Computed values

Cd6 Ge1 Te8 [Imm2, no. 44]; r²SCAN+rVV10; E_form: -0.37 eV per atom
Rb4SrLa2HfO8 [Cmce]; r²SCAN+rVV10; crystal density: 5.82 g/cm³; ΔE vs. competing phases: 19 meV/atom; E_coh: 5.52 eV per atom
C2 N1 Ta1 Zr2 [P-3m1, no. 164]; r2SCAN; bulk elastic modulus: 274 GPa
(110) Be1 Te2 Zn1 surface [I-42d, no. 122], slab: large; the study of adsorption in HSE06 (starting from r²SCAN+rVV10's structures); ΔE_ads(CO) at the HSE06 level: -0.66 eV
RuPt8 [P-31m]; r2SCAN; crystal density: 20.13 g/cm³; ΔE vs. competing phases: 11 meV/atom; E_coh: 5.75 eV per atom; density of states at the Fermi level: 1.13 per eV per atom
(001) Ag6 Au5 B4 Pt19 surface [Pm, no. 6]; PET-MAD, on structures that it relaxed and DFT didn't (remark: on the PtAg4Au side of (001), C next to Pt, O to Ag and Pt); MLIP activation barrier Ea for CO2 dissociation from the gas phase at MLIP-optimized geometries: 1.48 eV; energy barrier for CO2(ads) dissociation from a machine learning force field (MLFF), with structures optimised by the same model: 1.74 eV; transition-state energy for CO2 dissociation (MLIP energies and geometries): 1.48 eV; E_ads(dissociated CO2, adjacent fragments, MLIP//MLIP): 1.27 eV
Re1 Te2 [P-1, no. 2]; HSE06; calculated smallest direct gap: 1.11 eV; calculated band gap with SOC: 0.82 eV
Mn1 Pd7 [Fm-3m, no. 225]; r2SCAN; crystal density: 11.13 g/cm³; ΔE vs. competing phases: -1 meV/atom; E_coh: 4.19 eV per atom; density of states at the Fermi level: 1.10 per eV per atom